First-principles data

LAK on r2SCAN geometries gives an H atom (neighbours In at 1.91 Å (which has 3 O), Zn at 1.99 Å (4 O), Zn at 2.07 Å (4 O); nearest O at 2.47 and 2.48 Å) at an O vacancy with one H 3.6 Å away (charge 0; as H on metal; the missing O was bonded to 3 In; the metals nearest to the vacant site are In at 2.0 Å, In at 2.0 Å, In at 2.7 Å, In at 3.4 Å and In at 3.5 Å) in amorphous oxide of In and Zn in the atomic ratio 2:1 (remark: not checked against measurements; a learned potential made the glass; it may ionize in a larger cell; this form is never the stable one in HSE06) an isotropic part of the ¹H hyperfine tensor of 40.3 MHz, a smallest-magnitude principal value of the ¹H hyperfine tensor of 39.0 MHz, a ¹H hyperfine interaction along the principal axis of second-strongest coupling of 39.4 MHz and an A_max(¹H) (hyperfine principal value of largest magnitude) of 42.5 MHz.
r2SCAN gives an H that isn't a hydroxyl's at an O vacancy holding one H (charge 0; with one electron trapped on metals) in In-Ga-Zn oxide (amorphous, 5:1:3 metal atomic ratio) (remark: not checked against measurements; a learned potential made the glass; such forms are almost never the stable ones; most sites may ionize in a larger cell; some sites aren't minima in HSE06; some sites ionize in HSE06) a ¹H hyperfine Fermi contact term (5-site average) of 59 MHz, a min a_iso(¹H) over 5 sites of 13 MHz, a maximum isotropic ¹H hyperfine coupling constant over 5 sites of 96 MHz and a site-to-site variation in the isotropic ¹H hyperfine coupling (1σ, 5 sites) of 35 MHz.
HSE06 on r2SCAN geometries gives an H atom (neighbours Ga at 1.61 Å (which has 3 O), Zn at 1.86 Å (3 O); nearest O at 2.65 and 2.72 Å) at an O vacancy holding one H (charge 0; as H on metal; the missing O was bonded to 2 Ga and 1 Zn; nearest metals Ga at 1.7 Å, Zn at 1.9 Å, Ga at 2.3 Å, Zn at 3.0 Å and In at 3.4 Å) in In-Ga-Zn oxide (amorphous, 2:1:2 metal atomic ratio) (remark: not checked against measurements; a learned potential made the glass; it may ionize in a larger cell; this form is never the stable one in HSE06) an isotropic part of the ¹H hyperfine tensor of 71 MHz, a smallest-magnitude principal value of the ¹H hyperfine tensor of 65.2 MHz, a ¹H hyperfine interaction along the principal axis of second-strongest coupling of 66.8 MHz and an A_max(¹H) (hyperfine principal value of largest magnitude) of 81.0 MHz.
LAK on r2SCAN geometries gives an H atom (neighbours Zn at 1.67 Å (which has 3 O), In at 1.83 Å (4 O); nearest O at 2.32 and 2.72 Å) at an O vacancy with one H 3.4 Å away (charge 0; as H on metal; the missing O was bonded to 3 In and 1 Zn; the metals nearest to the vacant site are Ga at 1.7 Å, In at 1.8 Å, In at 2.3 Å, Zn at 2.9 Å and In at 3.6 Å) in In-Ga-Zn oxide (amorphous, 2:1:1 metal atomic ratio) (remark: not checked against measurements; a learned potential made the glass; this form is never the stable one in HSE06) an isotropic part of the ¹H hyperfine tensor of 8.5 MHz, a smallest-magnitude principal value of the ¹H hyperfine tensor of 7.0 MHz, a ¹H hyperfine interaction along the principal axis of second-strongest coupling of 7.7 MHz and an A_max(¹H) (hyperfine principal value of largest magnitude) of 10.9 MHz.
HSE06 on r2SCAN geometries predicts that an H atom (neighbours In at 1.80 Å (which has 4 O), Zn at 2.13 Å (4 O); nearest O at 2.49 and 2.62 Å) at an O vacancy with one H 2.4 Å away (charge 0; as H on metal; the missing O was bonded to 2 In, 1 Ga and 1 Zn; the metals nearest to the vacant site are In at 2.0 Å, In at 2.1 Å, Ga at 2.2 Å, Zn at 2.5 Å and Zn at 3.6 Å) in In-Ga-Zn oxide (amorphous, 1:3:2 metal atomic ratio) (remark: not checked against measurements; a learned potential made the glass; this form is never the stable one in HSE06) has an isotropic part of the ¹H hyperfine tensor of 23.6 MHz, a smallest-magnitude principal value of the ¹H hyperfine tensor of 20.4 MHz, a ¹H hyperfine interaction along the principal axis of second-strongest coupling of 21.1 MHz and an A_max(¹H) (hyperfine principal value of largest magnitude) of 29.2 MHz.
HSE06 on r2SCAN geometries gives an H atom (neighbours Zn at 1.68 Å (which has 3 O), In at 2.13 Å (5 O); nearest O at 2.69 and 3.08 Å) at an O vacancy holding one H (charge 0; as H on metal; the missing O was bonded to 2 In and 1 Zn; nearest metals In at 2.1 Å, Zn at 2.2 Å, In at 2.4 Å, Ga at 3.1 Å and Ga at 3.8 Å) in reduced-density amorphous InGaZnO4 (ρ = 4.75 g cm⁻³) (remark: not checked against measurements; a learned potential made the glass; it may ionize in a larger cell; this form is never the stable one in HSE06) an isotropic part of the ¹H hyperfine tensor of 46.8 MHz, a smallest-magnitude principal value of the ¹H hyperfine tensor of 41.4 MHz, a ¹H hyperfine interaction along the principal axis of second-strongest coupling of 42.3 MHz and an A_max(¹H) (hyperfine principal value of largest magnitude) of 56.8 MHz.
LAK on r2SCAN geometries predicts that an H atom (neighbours Ga at 1.58 Å (which has 3 O), Ga at 1.73 Å (5 O); nearest O at 2.46 and 2.48 Å) at an O vacancy with one H 3.4 Å away (charge 0; as H on metal; the missing O was bonded to 3 Ga; the metals nearest to the vacant site are Ga at 2.2 Å, Ga at 2.4 Å, Ga at 2.6 Å, Ga at 3.1 Å and Ga at 3.3 Å) in Ga2O3 in the amorphous state (remark: not checked against measurements; a learned potential made the glass; this form is never the stable one in HSE06) has an isotropic part of the ¹H hyperfine tensor of 10.7 MHz, a smallest-magnitude principal value of the ¹H hyperfine tensor of 9.4 MHz, a ¹H hyperfine interaction along the principal axis of second-strongest coupling of 10.3 MHz and an A_max(¹H) (hyperfine principal value of largest magnitude) of 12.5 MHz.